Computed values

* bimolecular surface step RuCl3(ad) + Al(CH3CH(CH2)CH3)3Cl(ad) → Ru(CH3CH(CH2)CH3)Cl3(ad) + Al(CH3CH(CH2)CH3)2Cl(ad) on the Al/Ru-terminated (110) facet of RuAl: harmonic transition-state theory on optB88-vdW//rev-vdW-DF2 (remark: the same calculation in rev-vdW-DF2 missed its lab check on barriers) log10(k_f/s⁻¹) at 200 °C, per site at unit coverages 6.0, log10(k_f/s⁻¹) at 300 °C, per site at unit coverages 7.1, log10(k_f/s⁻¹) at 400 °C, per site at unit coverages 7.9, log10 of the reverse rate constant in s⁻¹ at 300 °C, per site at unit coverages -6.1
* Mo [Im-3m], cleavage along a (100) plane doped with Sn at Mo sites, Sn areal density 2.52 nm⁻², i.e. 1 per 4 in-plane primitive cells, uncharged cell, interlayer spacing 1.58 Å at the cut: RPBE on rescaled r2SCAN geometries (remark: the same calculation in r2SCAN missed its lab check; may be of another magnetic state) change in relaxed work of separation per Sn atom (bulk-to-surface segregation energy, negative if embrittling) -2.85 eV, relative change in relaxed cleavage energy compared with the pristine crystal -19.0 %
* non-crystalline In–Ga–Zn oxide with [In]:[Ga]:[Zn] = 2:1:3, In atom (bonded to 5 O; 2.72 Å from the defect) at an O vacancy holding two H (charge +2; as one H on metal and a hydroxyl; the missing O was bonded to 1 Ga and 3 Zn; nearest metals Zn at 1.9 Å, Zn at 2.0 Å, Zn at 2.3 Å, Ga at 3.1 Å and Zn at 3.4 Å): DFT-r2SCAN (remark: such values missed their lab check, which had only other elements; a learned potential made the glass) ¹¹⁵In NMR quadrupolar coupling parameter C_Q 236 MHz, electric-field-gradient (EFG) asymmetry η 0.67
* interstitial Bi in amorphous W4N, largest interstitial voids as initial sites, relaxed, arithmetic mean over sites: PBEsol on r2SCAN geometries (remark: the same calculation in r2SCAN missed its lab check; a learned potential made the glass; the glass settled further at some sites; single hops understate the barrier to diffusion) lowest hopping barrier (single jump) 1.94 eV, dissolution energy at the saddle point of the lowest-barrier hop, relative to bulk Bi 4.96 eV
* GaN, Cd_Ga–Va_Ga, overall spin moment 3 μB when the defect charge is -1, 2 μB when it is -2: DFT-r2SCAN (remark: the spin is unsure; the pair isn't bound at some charges; the carrier moves to other atoms on the way, and a lower barrier may exist; such barriers missed their lab check, and real ones can be far lower) height of the crossing point above the initial-state minimum in the configuration coordinate diagram, electron capture at q = -1 0.70 eV, Marcus barrier for conduction-band electron capture by the -1 charge state 0.40 eV
* surface-hydroxylated m-ZrO2(-111) (4.5 OH_br/nm²), Si atom (bonded to 2 H and 2 I, and to 2 O of the surface) of intact adsorbed SiH2I2, 0.75 nm⁻² coverage: HSE06 ΔSCF on r2SCAN+rVV10 geometries (remark: its lab check passed, but had no case like this; at best metastable, as a reacted form is lower; a bond of the surface opens) Si 2p3/2 core ionization energy (relative to the vacuum level of the surface with no adsorbate, calibrated using one experimental peak) 106.10 eV
* CH3OH* → CH2OH* + H* on Rh(111) at a MeCp precoverage of 1.9 nm⁻², surface cell area 1.57 nm²: optB88-vdW//rev-vdW-DF2 (remark: the same calculation in rev-vdW-DF2 missed its lab check on clean surfaces' barriers; it binds differently on the clean surface; the clean surface's cell may differ in width) TS energy shift, covered minus clean surface, gas-referenced 0.03 eV
* decomposition of adsorbed SiH2I2 to adsorbed SiH2I and adsorbed I on silicon-terminated NbSi2(10-12) with 13.7 preadsorbed silicon atoms per square nanometer, surface cell area 1.53 nm²: RPBE//rev-vdW-DF2 (remark: the layer has a lower arrangement that the search missed; it binds differently on the clean surface) TS energy shift, covered minus clean surface, gas-referenced 1.02 eV
* cubic Sc2O3, point defect W_i, atoms exchanged with reservoirs of the pure elements: r2SCAN with HSE06 band edges (remark: a lower state may be missing; not checked against measurements) midgap formation energy 4.91 eV, lowest-formation-energy charge state at midgap 2 e
* Ge(100)-(2×1):H (one H on each dimer atom) after adsorbing 2.3 HF per nm², removal of one surface atom as GeF2(g), 1.28 nm² surface cell: rev-vdW-DF2//r2SCAN+rVV10 (remark: not checked against measurements; a rebuilt layer, which a real surface needn't reach; an upper bound) energy of removal at the most favourable site found, using surface ligands where any are needed 1.10 eV
* Si0.5Ge0.5(100)-(2×1), with one Cl on each dimer atom, etch step (*Ge)2SiCl2 + HCl(g) → (*Ge)SiCl3 + *GeH (HCl breaking the Si-Ge back bond; once the site has reacted with 1 HCl), at the Si that starts bonded to Cl at 2.05, Cl at 2.07, Ge at 2.40 and Ge at 2.41 Å, whose 2.41 Å bond breaks, 1.22 nm² cell: r2SCAN+rVV10 (remark: includes the strain of a crowded layer; one random arrangement of the alloy; other bonds change too) zero-point energy correction to the barrier relative to the adsorbed reactant -0.07 eV, vibrational zero-point correction to the saddle-point energy relative to the infinitely separated reactants -0.05 eV
* AlN(10-10) (clean surface), reaction B(C2H5)3(g) → B(C2H5)2* + C2H5* (dissociative adsorption; B(C2H5)2 goes to the N atom and C2H5 to the Al atom) at two top atoms that face each other across a trough (bare Al and bare N), 1.23 nm² supercell: rev-vdW-DF2//r2SCAN+rVV10 (remark: r2SCAN+rVV10 missed its lab check on barriers) reaction barrier with respect to the adsorbed initial state 0.30 eV, relative energy of the TS (separated reactants = 0) -1.50 eV, E_a (reverse) 0.23 eV, overall barrier E_b (biggest climb from any state to a downstream state in the energy diagram) 0.30 eV
* polar o-phase (Pca21) Hf0.5Zr0.5O2 (111) film with 6 layers of metal ions and vacuum on both sides, polar axis c, Hf and Zr in alternate planes, with 1 × (OH⁻ added on the positive face and H⁺ added on the negative face), doped with 1 Ti for Hf per 45 Å² cell, dopants in the outermost cation layer at the polarization's positive face: r2SCAN+rVV10 (remark: not checked against measurements) mean effective co-ordination number of titanium 4.5, mean Ti bond distance 1.914 Å, ⟨q_Bader⟩ of Ti 2.27 e, average bond vector change in regions remote from the dopants 0.00 Å
* free-standing (-111) slab of monoclinic (P21/c) HfO2 with 6 cation layers, 2×1 surface cell, unpassivated surfaces, 2 La_Hf and 1 V_O per 87 Å² supercell, dopants in the central layers of the slab: one-shot HSE06 on r2SCAN+rVV10 orbitals and geometries (remark: not checked against measurements) La solution energy with hexagonal La2O3 as reactant and monoclinic HfO2 as product 1.177 eV per La
* P on Si's site near the interface of SiO2 on Si(001) (model 3), at a depth of 3.4 Å in the Si from interface 1: HISS (remark: one site in one model; the same calculation in HSE06 missed its lab check) thermodynamic charge-state transition energy (+1/0) from the top of the silicon valence band 1.38 eV
* H3PO4-induced Si–C bond scission in Si(OSiH3)(OH)2–CH3 (low-k OSG cluster model) in water, 3 explicit H2O added, c(etchant) = 1 mol/L, alternative path other than the lowest found, dissociative: ωB97M-V/SMD//B3LYP-D4 (remark: this method missed its lab check; rough, as a constrained structure stands in for a saddle) ΔG‡ at 25 °C (maximum rise in G from the reactants or any prior minimum) 184.2 kJ/mol